PBEsol run on Mg7PbSe6Te2 [Amm2], +1.2% uniaxial strain along [001] finished: calculated VBM–CBM gap = 1.7 eV
PBEsol run on Y2ScInN4 [Cm] finished: me* = 0.37 m₀
PET-OMat-S (machine-learned potential) run on Mg2AgGe [No. 216] finished: elastic stiffness coefficient c11 = 28.32 GPa, elastic stiffness coefficient c12 = 55.74 GPa, elastic stiffness coefficient c44 = 15.36 GPa
PW91 run on Ir5Sn7 [No. 107], +1.5% uniaxial strain along [001] finished: calculated VBM–CBM gap = 0.0 eV
PBE run on Zr2Ni8AgGa [No. 160], -3% biaxial strain in the (0001) plane finished: DOS within ~0.4 eV of EF = 0.745 states/eV per atom, strain energy = 24.91 meV atom⁻¹, average in-plane normal stress (+ tensile, − compressive) = -10.36 GPa
PBE run on NbWTe4 [No. 31], +2.4% biaxial strain in the (100) plane, other dimensions held finished: calculated VBM–CBM gap = 0.0 eV
PBE run on NbWCr2N2 [No. 129], -1.5% biaxial strain in the (100) plane finished: c lattice constant = 14.45 angstrom, volumetric mass density = 10.48 g/cm^3, average nearest-neighbor distance = 2.048 angstrom, distance from nitrogen to the closest atom in its first coordination shell = 1.960 angstrom, largest N–ligand distance in the first coordination shell = 2.264 angstrom, relative change in the (100) interplanar spacing = 1.188 %
PBE run on CdGa2Pb2 [No. 65] (remark: doubtful: it includes the strain energy of another functional's geometry) finished: enthalpy of formation = 0.2 eV atom⁻¹